Computed values

Compound, Symmetry, Case, Method, Remark, Result
CsO4Br, I41/amd, "(001) surface, 14.8 Å film", r²SCAN+D3(BJ), -, surface formation energy 0.17 J/m2
Rb₂TeBr₄I₂ (101) surface, #87, 19.1 Å thick film, BEEF-vdW, -, conduction band minimum below the vacuum level 4.12 eV
SrPtGe3, I4mm, "(100) surface, 4.5 Å film", r2SCAN, -, surface formation energy 0.81 J/m2
Cd7SSe2Te4, Cm, "Mn substituting for Cd (site 4 of 7), 1 in 14", r2SCAN, -, cell length a 32.04 Å; cell parameter along the b axis 4.471 Å; cell parameter along the c axis 6.273 Å; average distance from the dopant site to its 4 nearest neighbors 2.586 Å; lattice volume change on a per-atom basis -0.955 %
La6CN2, P-1, -, PBEsol, -, cell length a 3.636 Å; cell parameter along the b axis 7.685 Å; cell parameter along the c axis 8.971 Å; density ρ 6.287 g cm⁻³; average nearest-neighbor distance 2.508 Å; minimum interatomic distance 2.496 Å
IrGe4, P3121, "Sb substituting for Ir, 1 in 6", PBEsol, -, electronic DOS in a window of about ±0.4 eV centered on the Fermi energy 0.308 states/eV per atom
RbAgO₂, #47, "N-on-O substitution, substitution level 1/16", HSE06, -, ΔE_sub 3.70 eV
α-strontium metasilicate, #15, "Na-on-Sr substitution (site 2 of 2), substitution level 1/6", PBEsol, -, total magnetization of the cell 1 μ_B; largest local magnetic moment (spin contribution) 0.088 μ_B
SrPtIn₄ (110) surface, #63, 4.4 Å thick film, HSE06, -, work function φ 3.73 eV
Pd8SnAs2, P-1, "(100) surface, 13.4 Å film", PET-MAD-S 1.6 (machine-learned potential), -, surface formation energy 1.23 J/m2
NiAgIn₄, #123, -, PBEsol, -, electronic DOS in a window of about ±0.4 eV centered on the Fermi energy 0.404 states/eV per atom
Cs2RbI3Br6, C2/m, -, PBEsol, -, E_f -1.17 eV/atom
lacunar spinel Ti₄GaS₈ (001) surface, -, 14.8 Å thick film, LDA, doubtful: it includes the strain energy of another functional's geometry, surface formation energy 0.52 J/m2
MgHf2Ga9, P4/mmm, "neutral Hf vacancy, 24-atom cell, from the pure elements", PBEsol, -, E_form 1.41 eV
Pt₈In₂P, #65, "Pb-on-In substitution, substitution level 1/6", mBEEF, -, electronic DOS in a window of about ±0.4 eV centered on the Fermi energy 0.404 states/eV per atom
BiGaO3, Pcca, "Zr substituting for Bi, 1 in 8", PET-OMat-S+D3(BJ) (machine-learned potential), -, ΔE_sub -4.73 eV
Tl₂ReBr₆, #12, "2D sheet, 2L", r²SCAN+rVV10, not the ground state, ionization potential (IP) 6.08 eV
La₇RuPt₄, #8, "Ni-on-Pt substitution (site 4 of 4), substitution level 1/12", PBEsol, -, ΔE_sub 1.74 eV
Al₇P₃As₄, #160, "neutral As vacancy (site 4 of 4), 42 atoms per supercell", LAK, doubtful, total magnetization of the cell 0.333 μ_B; largest local magnetic moment (spin contribution) 0.022 μ_B
SrCoSi (100) surface, #129, 7.7 Å thick film, r2SCAN, -, average nearest-neighbor distance 2.467 Å; z_max − z_min of the slab's atomic positions 6.380 Å; minimum interatomic distance 2.178 Å
Sr5Ca3Si4, Pm, "neutral Sr vacancy (site 1 of 5), 24-atom cell", LDA, "doubtful: the moment doesn't fit the electron count, so bands are partly filled on this k-mesh", total magnetization of the cell 1.317 μ_B; largest local magnetic moment (spin contribution) 0.267 μ_B
Mo2Ru3Co2, P3m1, -, HSE06, -, electronic DOS in a window of about ±0.4 eV centered on the Fermi energy 0.629 states/eV per atom; spin polarization near E_F -12.77 %; largest local magnetic moment (spin contribution) 2.222 μ_B
Au₃Sb₂ (101̄1) surface, #164, 9.5 Å thick film, r2SCAN, -, electronic DOS in a window of about ±0.2 eV centered on the Fermi energy 0.420 states/eV per atom
NaLiTe, #129, -, rMS-RPBEl, -, effective mass of electrons 0.47 m_e